{"compound": "tetragonal Ti4O5", "space_group": "I4/m", "system": "(1 0 0) facet, film 13.3 angstroms in thickness", "method": "DFT-LDA", "electron work function [eV]": 2.90}